{"compound": "RuCo2", "space_group": "P-3m1", "system": "(0001)-oriented surface, film 18.7 angstroms in thickness", "method": "LDA", "density of states within about 0.2 eV of the Fermi energy [states/eV per atom]": 1.610, "spin polarization ratio near the Fermi energy [%]": -21.88, "maximum spin magnetic moment on a single atom [μB]": 1.431}
{"compound": "γ-TiAl", "space_group": "P4/mmm", "system": "(110) surface, 8.0 Å film", "method": "GGA-PBEsol", "density of states within about 0.2 eV of the Fermi energy [states/eV per atom]": 1.064}
{"compound": "CoMn", "space_group": "R-3m", "system": "(10-10) surface, 4.2 Å film", "method": "GGA-PBE", "remark": "doubtful", "density of states within about 0.2 eV of the Fermi energy [states/eV per atom]": 1.824}
{"compound": "TiSi2", "system": "(001) surface slab, roughly 9 angstroms thick", "method": "MS2", "density of states within about 0.2 eV of the Fermi energy [states/eV per atom]": 0.772}
{"compound": "NbWN2Cl2", "space_group": "Cm", "system": "ultrathin sheet, 2-layer", "method": "PBE+D3(BJ)", "density of states within about 0.2 eV of the Fermi energy [states/eV per atom]": 0.302}
{"compound": "Ta3CN2", "space_group": "Amm2", "system": "(010)-oriented surface, film 18.5 angstroms in thickness", "method": "GGA-PBEsol", "density of states within about 0.2 eV of the Fermi energy [states/eV per atom]": 0.348}
{"compound": "hcp Al", "space_group": "P63/mmc", "method": "PW91", "density of states within about 0.2 eV of the Fermi energy [states/eV per atom]": 0.405, "⟨vF⟩ [10⁵ m/s]": 15.24}
{"compound": "MnSe", "space_group": "Fm-3m", "system": "(001) surface, 10.5 Å film", "method": "GGA-PBEsol", "remark": "not the ground state", "density of states within about 0.2 eV of the Fermi energy [states/eV per atom]": 0.591, "spin polarization ratio near the Fermi energy [%]": -15.24, "maximum spin magnetic moment on a single atom [μB]": 4.011}
{"compound": "T′-La2CuO4", "space_group": "I4/mmm", "system": "(100) surface, 7.9 Å film", "method": "r²SCAN", "remark": "doubtful", "density of states within about 0.2 eV of the Fermi energy [states/eV per atom]": 0.345}
{"compound": "VSi2", "system": "(0001) film, about 8 Å thick, with Ta for the outermost V", "method": "r²SCAN", "density of states within about 0.2 eV of the Fermi energy [states/eV per atom]": 0.675}
{"compound": "body-centered cubic Au", "system": "(111)-oriented surface, film 8.4 angstroms in thickness", "method": "GGA-PBEsol", "density of states within about 0.2 eV of the Fermi energy [states/eV per atom]": 0.372}
{"compound": "IrTe2", "system": "(100) surface slab, approx. thickness 10 Å, S instead of the outermost Te", "method": "GGA-PBE", "density of states within about 0.2 eV of the Fermi energy [states/eV per atom]": 0.677}